formula, symmetry, functional, result
SrPtGa4, #63, r2SCAN, mean Sr Bader volume 17.7 Å³; mean Pt Bader volume 24.0 Å³; mean Ga Bader volume 19.0 Å³
Ta4Co5As5, I-4, r2SCAN, mean Ta Bader volume 13.9 Å³; mean Co Bader volume 13.1 Å³; mean As Bader volume 20.1 Å³
Ba2AuSb2, #12, r²SCAN+rVV10, mean Ba Bader volume 29.2 Å³; mean Au Bader volume 30.8 Å³; mean Sb Bader volume 40.9 Å³
BaBeNpS4, #11, r2SCAN, mean Ba Bader volume 26.5 Å³; mean Be Bader volume 1.9 Å³; mean Np Bader volume 19.0 Å³; mean S Bader volume 28.0 Å³
Zr2TiSe4, #12, r2SCAN, mean Zr Bader volume 14.4 Å³; mean Ti Bader volume 11.3 Å³; mean Se Bader volume 28.6 Å³
PdCuAg2, #216, r2SCAN, mean Pd Bader volume 17.0 Å³; mean Cu Bader volume 12.6 Å³; mean Ag Bader volume 15.8 Å³
Y5RhPd2, #55, r2SCAN, mean Y Bader volume 18.1 Å³; mean Rh Bader volume 36.7 Å³; mean Pd Bader volume 36.0 Å³
ScNb4Ru5, P4/mmm, r2SCAN, mean Sc Bader volume 9.9 Å³; mean Nb Bader volume 13.2 Å³; mean Ru Bader volume 19.2 Å³
orthorhombic silver gallium sulfide, -, r2SCAN, mean Ag Bader volume 21.8 Å³; mean Ga Bader volume 12.5 Å³; mean S Bader volume 26.0 Å³
YScMgCo, #99, r2SCAN, mean Y Bader volume 19.2 Å³; mean Sc Bader volume 14.0 Å³; mean Mg Bader volume 24.9 Å³; mean Co Bader volume 29.0 Å³
La2Pd4Ga3Sb, P-4m2, r2SCAN, mean La Bader volume 22.4 Å³; mean Pd Bader volume 21.8 Å³; mean Ga Bader volume 16.4 Å³; mean Sb Bader volume 23.2 Å³
KBeMnSe3, #63, r2SCAN, mean K Bader volume 21.7 Å³; mean Be Bader volume 2.3 Å³; mean Mn Bader volume 11.2 Å³; mean Se Bader volume 34.3 Å³
La2Pd6AuB, C2/m, r2SCAN, mean La Bader volume 21.9 Å³; mean Pd Bader volume 19.5 Å³; mean Au Bader volume 23.2 Å³; mean B Bader volume 6.0 Å³
Y4Ag2AuAl, R-3m, r2SCAN, mean Y Bader volume 16.9 Å³; mean Ag Bader volume 29.0 Å³; mean Au Bader volume 33.9 Å³; mean Al Bader volume 29.7 Å³
CsNpI4, C2/c, r²SCAN+U, mean Cs Bader volume 41.8 Å³; mean Np Bader volume 24.3 Å³; mean I Bader volume 56.3 Å³
K2GePoO6, #146, r2SCAN, mean K Bader volume 18.6 Å³; mean Ge Bader volume 6.5 Å³; mean Po Bader volume 12.5 Å³; mean O Bader volume 15.6 Å³